Computed values

Calculations on TiNb$_2$Al (space group P4$_2$/mmc, tetragonal) with MACE-MPA-0 (machine-learned potential) yield a shear modulus (Hill average) of 64.25 GPa, a Young's modulus (Hill average) of 166.7 GPa, an elastic constant C11 of 267.5 GPa, an elastic constant C12 of 76.92 GPa, an elastic constant C13 of 86.72 GPa and an elastic constant C33 of 205.0 GPa.
Calculations on Ti4Ir3PtGe4 (space group P-43m) with r²SCAN yield a formation energy of -0.8 eV/atom.
Calculations on NiCu2In (space group P4/mmm) (on the lattice of NiCu2Al) with GGA-PBEsol yield a magnetic moment of 0.0 μB/atom.
Calculations on MoTe$_3$S$_8$ (space group R$\bar{3}$m, rhombohedral) with rVV10 yield a formation energy of -0.2 eV/atom.
With PET-OMAD-S (machine-learned potential), we obtain for WPd$_3$Cu$_2$ (space group P4/mmm, tetragonal) a bulk modulus of 194 GPa.
Calculations on TaPt (space group Pmma) with PET-OMAD-S (machine-learned potential) yield a shear modulus (Hill average) of 109.1 GPa, a Young's modulus (Hill average) of 286.1 GPa, a Poisson's ratio (Hill average) of 0.311, a longitudinal speed of sound in a polycrystal of 4.508 km/s, a transverse speed of sound in a polycrystal of 2.358 km/s and an elastic Debye temperature of 312.2 K.
With r2SCAN+D3(BJ)-ATM, we obtain for CaSnO3 (space group R-3) (+1% biaxial strain in the (0001) plane) a mean electronic relative permittivity of 3.609, a long-wavelength refractive index (mean over directions) of 1.900 and a birefringence (extraordinary less ordinary index) of -0.098.
With N12, we obtain for MgZn5SSe5 (space group Cm) (remark: doubtful) a hole mass (harmonic mean over directions) of 0.463 m_e.
Calculations on SnSi2 (space group P3m1) (+2.4% biaxial strain in the (0001) plane) with r²SCAN yield a volume of 26 Å³/atom.
With r²SCAN, we obtain for Sc$_2$AlN$_3$ (space group P$\bar{3}$m1, trigonal) a lattice constant a of 3.091 Å, a lattice constant c of 7.532 Å, a density of 4.233 g/cm³, a mean distance to the nearest neighbour of 2.165 Å, a shortest distance from Al to its first shell of neighbours of 2.109 Å and a longest distance from Al to its first shell of neighbours of 2.109 Å.
With PBEsol+DMFT, we obtain for Fe2SnSi3 (space group I4mm) a largest lasting moment of a d shell in the paramagnet of 0.361 μB, a largest instantaneous moment of a d shell of 1.657 μB and a mass enhancement of the quasiparticles of 1.488.
With r²SCAN, we obtain for Ba$_2$TaNbO$_7$ (space group Cm, monoclinic) a volume of 20 Å³/atom.
Calculations on Hg$_2$PbSSe$_2$ (space group P3m1, trigonal) with r2SCAN+SOC yield a volume of 31 Å³/atom.
Calculations on In$_5$GaP$_5$Sb (space group Pmm2, orthorhombic) with PET-MAD-S 1.6 (machine-learned potential) yield a lowest optical phonon at the zone centre (negative if imaginary) of 35.89 cm⁻¹, a mean lattice thermal conductivity at 300 K of 13.60 W/(m K) and a mean lattice thermal conductivity at 300 K with a single isotope of each element of 13.73 W/(m K).
Calculations on SrCa$_4$CdSe$_6$ (space group C2/m, monoclinic) ((010) in-plane biaxial strain of -3.6%) with r²SCAN yield a computed smallest direct gap of 2.510 eV.
Calculations on W$_2$Cr$_3$Fe (space group Amm2, orthorhombic) (using the W$_2$Cr$_3$Mo cell parameters) with MS1 yield a computed band gap of 0.0 eV.
With GGA-PBEsol, we obtain for ScLaSi$_2$ (space group Amm2, orthorhombic) a resistivity at 300 K of 49 μΩ cm.
With HISS+SOC, we obtain for BaSrS2O8 (space group R-3) a computed smallest direct gap of 8.956 eV, a hole mass (harmonic mean over directions) of 2.311 m_e, a shear modulus (Hill average) of 22.66 GPa, a Young's modulus (Hill average) of 58.57 GPa, an elastic constant C11 of 80.73 GPa and an elastic constant C12 of 37.77 GPa.
Calculations on TiPt$_2$S$_3$Se$_3$ (space group Cm, monoclinic) ((001) in-plane biaxial strain of -0.75%) with r2SCAN+D3(BJ) (remark: without LO-TO splitting) yield a highest zone-center phonon of 403 cm-1.
With PET-MAD-S 1.6 (machine-learned potential), we obtain for Cs$_2$PdF$_3$Cl (space group Amm2, orthorhombic) a volume of 26 Å³/atom.
With PET-OMat-S (machine-learned potential), we obtain for YSc$_2$AlN$_4$ (space group Cmmm, orthorhombic) a formation energy of -1.6 eV/atom.
Calculations on Ti$_4$ZnC$_2$S (space group P$\bar{6}$m2, hexagonal) with r²SCAN yield a formation energy of -1.1 eV/atom.
With r²SCAN, we obtain for TiHf$_2$Ge$_6$ (space group C222, orthorhombic) a formation energy of -0.4 eV/atom.
Calculations on LaIr$_3$Pt$_2$ (space group P6/mmm, hexagonal) with HSE yield a computed band gap of 0.0 eV.